Simulation summary

Task: estimate the hybrid DFT (HSE06) result for H_i near the SiO2/Si0.75Ge0.25(001) interface, Si0.75Ge0.25 strained to Si (d = 3.9 Å from interface 2 into Si0.75Ge0.25, q = +1: 2 Si neighbours, q = -1: 1 Si neighbours) (remark: one site in one model; a metastable level; this method missed its lab check).
Answer: trap energy E_T − E_V for the +1/0 transition, with respect to the Si0.75Ge0.25 valence band 0.59 eV, depth of the (+1/0) level below the Si0.75Ge0.25 conduction band minimum 0.33 eV, +1/0 CTL referenced to the VBM of amorphous SiO2 4.99 eV, trap depth below the conduction band of amorphous SiO2, +1/0 transition 2.48 eV, trap energy E_T − E_V for the 0/-1 transition, with respect to the Si0.75Ge0.25 valence band 0.38 eV and depth of the (0/-1) level below the Si0.75Ge0.25 conduction band minimum 0.54 eV

Q: What does TASK give for a Si dangling bond (backed by one Ge, one O and one Si) with added O near the interface of HfO2/SiO2 on Si0.75Ge0.25(001) strained to Si (0.6 Å into the Si0.75Ge0.25 from interface 1, its upper (001) face against SiO2) (remark: one site in one model; a lower structure may be missing; the passivant also bonds to other atoms; the defect moves or rebonds away from this site; the same calculation in HSE06 missed its lab check)?
A: The trap energy E_T − E_V for the +1/-1 transition, with respect to the Si0.75Ge0.25 valence band is 0.07 eV.

Task: estimate the TASK result for a Si vacancy near the interface of pseudomorphic Si0.75Ge0.25 on Si(001) (3.4 Å into the Si0.75Ge0.25 from interface 1, at a site bonded to 4 Si) (remark: one site in one model; a nearby site is lower; a lower state of another sort isn't counted; the same calculation in HSE06 missed its lab check).
Answer: trap energy E_T − E_V for the 0/-2 transition, with respect to the Si0.75Ge0.25 valence band 0.22 eV